When an In atom (with a share of the trapped electrons; neighbours O at 2.24, 2.25, 2.44 and 2.63 Å; nearest metal Ga at 3.15 Å; 3.74 Å from the defect) at an O vacancy holding one H (charge -1; as H on metal; the missing O was bonded to 2 In and 1 Ga; nearest metals Ga at 1.7 Å, In at 2.6 Å, Ga at 3.2 Å, Zn at 3.3 Å and In at 3.5 Å) in amorphous InGaZnO4 of low density (4.75 g/cm³) is calculated with LAK on r²SCAN geometries (remark: such values missed their lab check, which had only other elements; a learned potential made the glass; it may ionize in a larger cell; metals trap two of the electrons, and in HSE06 such forms are almost never as stable as charge +1), the ¹¹⁵In quadrupolar coupling constant C_Q is 185 MHz and the ηQ is 0.72.